Simulation summary

r²SCAN gives Al on Mo sites at the (211) twin boundary in C11b MoSi<sub>2</sub> (most favorable segregation site, 1 solute per 0.85 nm²) a shortest Al-Si distance from the solute of 2.58 angstrom, a shortest Al-Mo distance from the solute of 2.90 angstrom, a Q<sub>Bader</sub>(Al solute) of 1.77 e and an aluminum solute atomic volume from Voronoi analysis of 15.8 Å^3.